First-principles data

At the r²SCAN level, an additional rhodium atom in the amorphous GeSe matrix (total charge 0, sample mean over the set of cells) (remark: a learned potential made the glass) shows a Bader charge on the rhodium (Rh) atom before migration of -0.17 e, a M_tot at the migration IS of 1 μ_B, a distance between Rh and the closest neighboring atom in the initial configuration for migration of 2.37 Å and a host strain energy at the start of the migration path of 1.66 eV.

At the r²SCAN level, cleavage through a sheet of Rh on Ir sites in the (111) plane of Ir [Fm-3m] (3.91 Rh per nm² or 1 per 4 primitive cells of the plane, neutral cell, cut between atomic planes 2.22 Å apart, with Rh in the crystal before cleaving) shows a Rh Bader charge of 0.13 e and a minimum Rh-Ir distance of 2.72 Å.